First-principles data

Bi₈Mo₇Se₁₄S₁₂ (P1) was studied in r²SCAN+rVV10, where its total magnetic moment per atom equals 0.00 μB per atom.
Within r²SCAN+rVV10, NaCaMgHfCo₃Si₃ (P4/nmm) (remark: the magnetic order is undecided) is found to have a total magnetic moment per atom of 0.02 μB per atom.
Zn₁₅Hf₁₆RuO₄₈ (zinc hafnium ruthenium oxide) (R3) was studied in HSE, where its total magnetic moment per atom equals 0.00 μB per atom.
BaMoS₄ (barium molybdenum sulfide) (C2/m) was studied in vdW-DF3-opt2, where its total magnetic moment per atom equals 0.00 μB per atom.
MnUO4 (Cmmm) was studied in r²SCAN, where its total magnetic moment per atom equals 0.83 μB per atom.
Rb₃VOSe₃ (Pnma) was studied in r²SCAN+rVV10, where its total magnetic moment per atom equals 0.00 μB per atom.
Within r²SCAN, Mo₄Cr₄Mn₄Si₂₃ (molybdenum chromium manganese silicide) (C2) is found to have a total magnetic moment per atom of 0.00 μB per atom.
CaLaCo₂N₂ (calcium lanthanum cobalt nitride) (P-4m2) was studied in r²SCAN, where its total magnetic moment per atom equals 0.00 μB per atom.
Within r²SCAN, LaAg₇Al₆O₁₄ (lanthanum silver aluminum oxide) (R-3) is found to have a total magnetic moment per atom of 0.00 μB per atom.
Within r²SCAN, plumbic oxide (Pbca) is found to have a total magnetic moment per atom of 0.00 μB per atom.
Pu4Ge3 (I-43d) was studied in r²SCAN, where its total magnetic moment per atom equals 2.88 μB per atom.
Within r²SCAN, Ra₂B₂O₅ (P2₁/c) is found to have a total magnetic moment per atom of 0.00 μB per atom.
Within r²SCAN, intermetallic Mo₃IrZn (Cmmm) is found to have a total magnetic moment per atom of 0.00 μB per atom.
MgBe₂(PO₄)₂ (C2/c) was studied in r²SCAN, where its total magnetic moment per atom equals 0.00 μB per atom.
Within r²SCAN, Mg2Al (Fddd) is found to have a total magnetic moment per atom of 0.00 μB per atom.
Within r²SCAN, intermetallic Dy₅Lu₃Ir₂Al₂ (F-43m) (remark: 4f moments left out) is found to have a total magnetic moment per atom of 0.00 μB per atom.
Within r²SCAN, RuPdAlSi (ruthenium palladium aluminum silicide) (P4/mmm) is found to have a total magnetic moment per atom of 0.00 μB per atom.
In3AlAs4 (P-43m) was studied in r²SCAN+rVV10, where its total magnetic moment per atom equals 0.00 μB per atom.
CdGeI₄ (P-3m1) was studied in r²SCAN+rVV10, where its total magnetic moment per atom equals 0.00 μB per atom.
Nb3W2SiB2 (Fmm2) was studied in r²SCAN, where its total magnetic moment per atom equals 0.00 μB per atom.
Within r²SCAN, KSbO3 (R-3) is found to have a total magnetic moment per atom of 0.00 μB per atom.
Within r²SCAN, RbSr2GdSn12O16 (P1) (remark: the magnetic order is undecided) is found to have a total magnetic moment per atom of 0.22 μB per atom.
Within r²SCAN+rVV10, BaAuSb (barium gold antimonide) (P6₃/mmc) is found to have a total magnetic moment per atom of 0.00 μB per atom.
Within r²SCAN+rVV10, potassium orthomolybdate (Fd-3m) is found to have a total magnetic moment per atom of 0.00 μB per atom.
YFe2O5 (P21/c) was studied in r²SCAN+U, where its total magnetic moment per atom equals 0.00 μB per atom.
LuScSb₂ (lutetium scandium antimonide) (P4/mmm) was studied in r²SCAN+rVV10, where its total magnetic moment per atom equals 0.00 μB per atom.
Within r²SCAN, BaOs₂B₂ (barium osmium boride) (I4/mmm) is found to have a total magnetic moment per atom of 0.00 μB per atom.
HfZrTeSe₃ (C2/m) was studied in HSE, where its total magnetic moment per atom equals 0.00 μB per atom.
Within r²SCAN+rVV10, Zn₃PbSn₂P₆ (zinc lead tin phosphide) (Fdd2) is found to have a total magnetic moment per atom of 0.00 μB per atom.
ThZrO₄ (thorium zirconium oxide) (P2/c) was studied in HSEsol, where its total magnetic moment per atom equals 0.00 μB per atom.
Within r²SCAN+rVV10, magnesium indium selenide (Imma) is found to have a total magnetic moment per atom of 0.00 μB per atom.
Within HSE, ZnIn₂SnAs₄ (zinc indium tin arsenide) (I-42m) is found to have a total magnetic moment per atom of 0.00 μB per atom.